Pd<sub>4</sub>Hf<sub>3</sub> in R-3 was studied in DFT (r2SCAN), where its calculated density equals 12.95 g/cm^3, its formation energy with respect to competing phases equals 16 meV per atom, its cohesion energy equals 5.80 eV atom⁻¹ and its DOS at the Fermi level equals 0.54 per eV per atom.